{"formula": "amorphous HfO2 surface bearing 6.7 OH groups per nm²", "case": "ZrCl4 adsorbed on a full inhibitor layer of butanethiol (bound by BuSH + OH* → C4H9S* + H2O; 3.3 per nm²), 1.19 nm² slab cell, gas phase at 10 Pa", "xc": "transition-state theory on rev-vdW-DF2//r2SCAN+rVV10", "remark": "not checked against measurements; one patch of a glass that a learned potential made; with estimated vibrations", "log10(θ) at adsorption-desorption equilibrium for the intact molecule, 250 °C, reactions ignored": -2.4}
{"formula": "bare TiN(100)", "case": "H2 adsorbed on a full inhibitor layer of butyltrihydroxysilane (bound by Si(nBu)(OH)3 → SiC4H11O3* + ½ H2; 5.6 per nm²), 1.78 nm² cell, gas at 10 Pa", "xc": "transition-state theory on r2SCAN+rVV10", "remark": "this method missed its lab check on layers' densities and losses", "log10(θ) at adsorption-desorption equilibrium for the intact molecule, 250 °C, reactions ignored": -6.9}
{"formula": "hydroxylated rutile SnO2(110) (4.7 terminal and 4.7 bridging OH per nm²)", "case": "MoCl5 adsorbed on a full inhibitor layer of (dimethylamino)trimethylsilane (bound by SiMe3(NMe2) + H* → SiC3H9* + C2H7N; 2.3 per nm²), less one molecule per cell,, 1.29 nm² slab cell, gas phase at 10 Pa", "xc": "transition-state theory on rev-vdW-DF2//r2SCAN+rVV10", "remark": "not checked against measurements; sensitive to the slab's thickness; with estimated vibrations", "log10(θ) at adsorption-desorption equilibrium for the intact molecule, 400 °C, reactions ignored": -5.1}
{"formula": "amorphous SiO2 surface bearing 4.1 OH groups per nm²", "case": "hydridodimethylaluminium adsorbed on a full inhibitor layer of (dimethylamino)trimethylsilane (bound by SiMe3(NMe2) + H* → SiC3H9* + C2H7N; 2.8 per nm²), less one molecule per cell,, 1.45 nm² slab cell, gas phase at 10 Pa", "xc": "transition-state theory on HSE06-D3(BJ)//r2SCAN+rVV10", "remark": "not checked against measurements; one patch of a glass that a learned potential made; the slab has a lower form; with estimated vibrations", "log10(θ) at adsorption-desorption equilibrium for the intact molecule, 250 °C, reactions ignored": -5.5}
{"formula": "bare Cu(100) surface", "case": "(cyclopentadienyl)tris(dimethylamido)hafnium adsorbed, 1.01 nm² slab cell, gas phase at 10 Pa", "xc": "transition-state theory on optB88-vdW//r2SCAN+rVV10", "remark": "not checked against measurements; crowded by its periodic images; the adsorbed molecule has a nearly broken bond", "log10(θ) at adsorption-desorption equilibrium for the intact molecule, 250 °C, reactions ignored": -2.5}
{"formula": "hydroxylated monoclinic ZrO2(-111), with 4.5 bridging OH per nm², carrying the product of O-H* + Ru(dmpd)2 → O-Ru(dmpd)* + Hdmpd", "case": "H2 adsorbed, 1.33 nm² slab cell, gas phase at 10 Pa", "xc": "transition-state theory on ωB97M-V//r2SCAN+rVV10", "remark": "not checked against measurements; includes a rearrangement of the surface; the precursor's own reaction is doubtful", "log10(θ) at adsorption-desorption equilibrium for the intact molecule, 250 °C, reactions ignored": -6.8}
{"formula": "wurtzite CoO(0001) with 5.7 bridging OH per nm² (a model of native cobalt oxide)", "case": "tetrakis(dimethylamido)hafnium adsorbed on a full inhibitor layer of 3-hexyne (bound by hexyne + H* → C6H11*; 2.8 per nm²), 1.40 nm² slab cell, gas phase at 10 Pa", "xc": "transition-state theory on HSE06-D3(BJ)//r2SCAN+rVV10", "remark": "not checked against measurements; with estimated vibrations", "log10(θ) at adsorption-desorption equilibrium for the intact molecule, 250 °C, reactions ignored": -10.3}
{"formula": "bare W(110) surface", "case": "MoCl5 adsorbed on a full inhibitor layer of (3-aminopropyl)triethoxysilane (bound by APTES → SiC7H18NO2* + C2H5O*; 1.3 per nm²), 1.48 nm² slab cell, gas phase at 10 Pa", "xc": "transition-state theory on rev-vdW-DF2//r2SCAN+rVV10", "remark": "not checked against measurements; the adsorbed precursor is ionized, so this holds only at about one per cell; the reference layer relaxed to a lower form; with estimated vibrations", "log10(θ) at adsorption-desorption equilibrium for the intact molecule, 400 °C, reactions ignored": 0.0}
{"formula": "bare Ru(0001) surface", "case": "RuO4 adsorbed on a full inhibitor layer of diethyl sulfide (bound by Et2S → C2H5S* + C2H5*; 2.5 per nm²), 1.57 nm² slab cell, gas phase at 10 Pa", "xc": "transition-state theory on optB88-vdW//r2SCAN+rVV10", "remark": "not checked against measurements; the adsorbed precursor has a lower state, perhaps behind a barrier; the inhibitors move aside, over an unknown barrier; with estimated vibrations", "log10(θ) at adsorption-desorption equilibrium for the intact molecule, 250 °C, reactions ignored": 0.0}
{"formula": "NiAl(110) (clean surface)", "case": "tetrakis(dimethylamido)hafnium adsorbed on a full inhibitor layer of butanethiol (bound by BuSH → C4H9S* + ½ H2; 6.5 per nm²), 0.92 nm² slab cell, gas phase at 10 Pa", "xc": "transition-state theory on optB88-vdW//r2SCAN+rVV10", "remark": "not checked against measurements; crowded by its periodic images; with estimated vibrations", "log10(θ) at adsorption-desorption equilibrium for the intact molecule, 250 °C, reactions ignored": -7.7}
{"formula": "amorphous Al2O3 with 7.2 OH per nm²", "case": "bis(acetylacetonato)dioxomolybdenum adsorbed on a full inhibitor layer of bis(dimethylamino)dimethylsilane (bound by SiMe2(NMe2)2 + H* → SiC4H12N* + C2H7N; 1.8 per nm²), 1.11 nm² cell, gas at 10 Pa", "xc": "transition-state theory on ωB97M-V//r2SCAN+rVV10", "remark": "not checked against measurements; crowded by its periodic images; one patch of a glass that a learned potential made; the slab has a lower form; with estimated vibrations", "log10(θ) at adsorption-desorption equilibrium for the intact molecule, 250 °C, reactions ignored": -7.3}
{"formula": "bare Mo(110) surface", "case": "MoCl5 adsorbed on a full inhibitor layer of benzoic acid (bound by PhCOOH → C7H5O2* + ½ H2; 2.0 per nm²), less one molecule per cell,, 1.54 nm² slab cell, gas phase at 10 Pa", "xc": "transition-state theory on r2SCAN+rVV10", "remark": "not checked against measurements; the adsorbed precursor has a lower state, perhaps behind a barrier; with estimated vibrations", "log10(θ) at adsorption-desorption equilibrium for the intact molecule, 400 °C, reactions ignored": 0.0}